Simulation summary

According to vdW-DF-C09, Y4SbAs3 in Pm-3m has an energy of mixing from YSb and YAs in the Fm-3m structure of 44.92 meV/atom.